formula & case & theory & remark & result \\
\hline
a-InGaZnO (In:Ga:Zn = 2:2:1) & O atom (bonded to 2 In and 1 Ga at 1.87 to 2.15 Å), non-defective cell, melt-quench realization 2 & HSE06 on r²SCAN geometries & such values missed their lab check; a learned potential made the glass & ¹⁷O QCC (C_Q) 6.42 MHz \\
amorphous InGaZnO₄ quenched at 270 K/ps & O atom (bonded to 1 In, 1 Ga and 1 Zn; 3.99 Å from the defect) at an O vacancy holding one H (charge -1; as H on metal; the missing O was bonded to 2 In and 1 Ga; nearest metals Ga at 1.6 Å, In at 2.1 Å, In at 2.7 Å, Ga at 3.5 Å and Ga at 3.6 Å) & HSE06 on r²SCAN geometries & such values missed their lab check; a learned potential made the glass; it may ionize in a larger cell; metals trap two of the electrons, and in HSE06 such forms are almost never as stable as charge +1 & ¹⁷O QCC (C_Q) 5.03 MHz \\
a-InGaZnO (In:Ga:Zn = 10:1:1) & O atom (bonded to 4 In; 2.93 Å from the defect) at an O vacancy holding one H (charge +1; as H on metal; the missing O was bonded to 3 In; nearest metals In at 1.9 Å, In at 2.2 Å, In at 2.8 Å, In at 3.3 Å and In at 3.6 Å) & r²SCAN & such values missed their lab check; a learned potential made the glass & ¹⁷O QCC (C_Q) 3.23 MHz; quadrupolar asymmetry parameter η_Q 0.26 \\
a-InGaZnO (In:Ga:Zn = 5:1:3) & O atom (bonded to 2 In and 2 Zn; 2.88 Å from the defect) at an O vacancy holding one H (charge -1; as H on metal; the missing O was bonded to 1 Ga and 2 Zn; nearest metals In at 1.6 Å, In at 1.8 Å, Zn at 1.9 Å, Zn at 3.5 Å and In at 3.6 Å) & LAK on r²SCAN geometries & such values missed their lab check; a learned potential made the glass; it may ionize in a larger cell; metals trap two of the electrons, and in HSE06 such forms are almost never as stable as charge +1 & ¹⁷O QCC (C_Q) 1.80 MHz \\
a-InGaZnO (In:Ga:Zn = 2:1:2) & O atom (bonded to 1 In and 2 Zn; 3.56 Å from the defect) at an O vacancy (charge 0; the missing O was bonded to 2 In and 2 Zn; nearest metals In at 2.0 Å, In at 2.2 Å, Zn at 2.6 Å, Zn at 3.1 Å and In at 3.7 Å) & LAK on r²SCAN geometries & such values missed their lab check; a learned potential made the glass; it may ionize in a larger cell & ¹⁷O QCC (C_Q) 3.92 MHz \\
amorphous In-Ga oxide (In:Ga = 3:1) & O atom (bonded to 2 In and 2 Ga; 3.93 Å from the defect) at interstitial H (charge -1; as a hydroxyl; nearest metals In at 2.5 Å, In at 2.7 Å, In at 2.7 Å, In at 2.7 Å and In at 2.8 Å) & r²SCAN & such values missed their lab check; a learned potential made the glass; it may ionize in a larger cell; metals trap two of the electrons, and in HSE06 such forms are almost never as stable as charge +1 & ¹⁷O QCC (C_Q) 2.68 MHz; quadrupolar asymmetry parameter η_Q 0.54 \\
a-In-Zn-O (cation ratio In:Zn = 2:1) & O atom (bonded to 4 In; 3.64 Å from the defect) at an O vacancy holding one H (charge +1; as H on metal; the missing O was bonded to 3 In; nearest metals In at 2.0 Å, In at 2.1 Å, In at 2.8 Å, In at 3.3 Å and In at 3.7 Å) & r²SCAN & such values missed their lab check; a learned potential made the glass & ¹⁷O QCC (C_Q) -2.95 MHz; quadrupolar asymmetry parameter η_Q 0.81 \\
a-InGaZnO (In:Ga:Zn = 2:3:1) & O atom (bonded to 1 In, 1 Ga and 1 Zn; to 2 In, 1 Ga and 1 Zn without the defect; 3.58 Å from the defect) at an O vacancy (charge +2; the missing O was bonded to 1 In, 1 Ga and 1 Zn; nearest metals In at 2.8 Å, Zn at 2.9 Å, Ga at 3.1 Å, In at 3.3 Å and Ga at 3.5 Å) & HSE06 on r²SCAN geometries & such values missed their lab check; a learned potential made the glass; includes a lasting rearrangement of the glass & ¹⁷O QCC (C_Q) 5.68 MHz \\
a-In-Zn-O (cation ratio In:Zn = 1:1) & O atom (bonded to 3 In and 1 Zn; 1.74 Å from the defect) at interstitial H (charge -1; as a hydroxyl; nearest metals In at 2.6 Å, In at 2.6 Å, Zn at 2.7 Å, In at 2.7 Å and In at 2.9 Å) & r²SCAN & such values missed their lab check; a learned potential made the glass; it may ionize in a larger cell; metals trap two of the electrons, and in HSE06 such forms are almost never as stable as charge +1; the sign means little, as η is near 1 & ¹⁷O QCC (C_Q) 2.61 MHz; quadrupolar asymmetry parameter η_Q 0.93 \\
a-In-Zn-O (cation ratio In:Zn = 1:5) & O atom (bonded to 2 In and 2 Zn; 3.42 Å from the defect) at an O vacancy (charge 0; the missing O was bonded to 3 In; nearest metals In at 1.8 Å, In at 1.9 Å, In at 2.3 Å, Zn at 3.1 Å and Zn at 3.2 Å) & HSE06 on r²SCAN geometries & such values missed their lab check; a learned potential made the glass & ¹⁷O QCC (C_Q) 3.69 MHz \\
a-In-Zn-O (cation ratio In:Zn = 1:2) & O atom (bonded to 3 In and 1 Zn; 3.60 Å from the defect) at an O vacancy (charge +2; the missing O was bonded to 4 In; nearest metals In at 2.4 Å, In at 2.4 Å, In at 2.5 Å, In at 2.7 Å and Zn at 3.0 Å) & r²SCAN & such values missed their lab check; a learned potential made the glass; the structure isn't a minimum in HSE06 & ¹⁷O QCC (C_Q) 2.83 MHz; quadrupolar asymmetry parameter η_Q 0.16 \\
amorphous In-Ga-Zn oxide (In:Ga:Zn = 4:2:3) & O atom (bonded to 2 In and 2 Zn at 1.98 to 2.27 Å), defect-free, quenched sample 6 & LAK on r²SCAN geometries & such values missed their lab check; a learned potential made the glass & ¹⁷O QCC (C_Q) -2.31 MHz \\
amorphous In-Ga-Zn oxide (In:Ga:Zn = 2:1:1) & O atom (bonded to 2 In and 2 Ga; to 2 In and 1 Ga without the defect; 3.33 Å from the defect) at an O vacancy (charge 0; the missing O was bonded to 2 In and 2 Zn; nearest metals In at 1.3 Å, In at 1.8 Å, Zn at 2.3 Å, Zn at 2.7 Å and Ga at 3.5 Å) & LAK on r²SCAN geometries & such values missed their lab check; a learned potential made the glass; includes a lasting rearrangement of the glass & ¹⁷O QCC (C_Q) -2.07 MHz \\
amorphous In-Ga oxide (In:Ga = 2:1) & O atom (bonded to 2 In and 1 Ga at 1.81 to 2.12 Å), defect-free, quenched sample 1 & HSE06 on r²SCAN geometries & such values missed their lab check; a learned potential made the glass & ¹⁷O QCC (C_Q) 5.69 MHz \\
a-InGaZnO (In:Ga:Zn = 3:1:2) & O atom (bonded to 4 In at 2.10 to 2.32 Å), non-defective cell, melt-quench realization 7 & HSE06 on r²SCAN geometries & such values missed their lab check; a learned potential made the glass; the sign means little, as η is near 1 & ¹⁷O QCC (C_Q) -1.87 MHz \\
a-InGaZnO (In:Ga:Zn = 1:2:1) & O atom (bonded to 1 In, 1 Ga and 1 Zn at 1.86 to 2.15 Å), non-defective cell, melt-quench realization 2 & r²SCAN with semicore states & such values missed their lab check; a learned potential made the glass & ¹⁷O QCC (C_Q) 4.93 MHz \\
a-InGaZnO (In:Ga:Zn = 1:1:4) & O atom (bonded to 1 In and 3 Zn at 1.95 to 2.12 Å), non-defective cell, melt-quench realization 3 & r²SCAN with semicore states & such values missed their lab check; a learned potential made the glass & ¹⁷O QCC (C_Q) 1.48 MHz \\
In₂O₃ in the amorphous phase & O atom (bonded to 4 In at 2.10 to 2.27 Å), non-defective cell, melt-quench realization 3 & LAK on r²SCAN geometries & such values missed their lab check; a learned potential made the glass & ¹⁷O QCC (C_Q) 2.09 MHz \\
amorphous In-Ga-Zn oxide (In:Ga:Zn = 1:1:2) & O atom (bonded to 2 In and 1 Zn; 2.73 Å from the defect) at interstitial H (charge -1; as H on metal; nearest metals In at 1.8 Å, In at 2.0 Å, In at 2.9 Å, Zn at 3.0 Å and Zn at 3.0 Å) & r²SCAN & such values missed their lab check; a learned potential made the glass; usually not the lowest form at this charge; includes a lasting rearrangement of the glass & ¹⁷O QCC (C_Q) 5.43 MHz; quadrupolar asymmetry parameter η_Q 0.23 \\
a-InGaZnO (In:Ga:Zn = 2:1:3) & O atom (bonded to 1 In, 1 Ga and 2 Zn at 1.90 to 2.12 Å), non-defective cell, melt-quench realization 2 & r²SCAN & such values missed their lab check; a learned potential made the glass & ¹⁷O QCC (C_Q) -3.24 MHz; quadrupolar asymmetry parameter η_Q 0.65 \\
Ga₂O₃ in the amorphous phase & O atom (bonded to 3 Ga; 3.24 Å from the defect) at an O vacancy (charge 0; the missing O was bonded to 3 Ga; nearest metals Ga at 1.4 Å, Ga at 1.5 Å, Ga at 2.3 Å, Ga at 3.2 Å and Ga at 3.6 Å) & LAK on r²SCAN geometries & such values missed their lab check; a learned potential made the glass & ¹⁷O QCC (C_Q) 5.23 MHz \\
amorphous Ga-Zn oxide (Ga:Zn = 1:2) & O atom (bonded to 1 Ga and 2 Zn; to 1 Ga and 3 Zn without the defect; 2.98 Å from the defect) at interstitial H (charge -1; as a hydroxyl; nearest metals Ga at 2.3 Å, Zn at 2.4 Å, Ga at 2.7 Å, Ga at 2.8 Å and Zn at 2.9 Å) & r²SCAN & such values missed their lab check; a learned potential made the glass; metals trap two of the electrons, and in HSE06 such forms are almost never as stable as charge +1 & ¹⁷O QCC (C_Q) 4.97 MHz; quadrupolar asymmetry parameter η_Q 0.32 \\
amorphous Ga-Zn oxide (Ga:Zn = 5:1) & O atom (bonded to 2 Ga and 1 Zn; 3.78 Å from the defect) at interstitial H (charge +1; as a hydroxyl; nearest metals Ga at 2.5 Å, Ga at 2.5 Å, Zn at 2.6 Å, Zn at 2.9 Å and Ga at 3.1 Å) & r²SCAN & such values missed their lab check; a learned potential made the glass & ¹⁷O QCC (C_Q) 5.41 MHz; quadrupolar asymmetry parameter η_Q 0.16 \\
a-InGaZnO (In:Ga:Zn = 3:2:1) & O atom (bonded to 2 In, 1 Ga and 1 Zn; 3.53 Å from the defect) at an O vacancy holding one H (charge -1; as H on metal; the missing O was bonded to 2 In and 2 Ga; nearest metals Ga at 2.0 Å, In at 2.1 Å, In at 2.2 Å, Ga at 2.2 Å and In at 3.5 Å) & LAK on r²SCAN geometries & such values missed their lab check; a learned potential made the glass; metals trap two of the electrons, and in HSE06 such forms are almost never as stable as charge +1; the sign means little, as η is near 1 & ¹⁷O QCC (C_Q) 2.14 MHz \\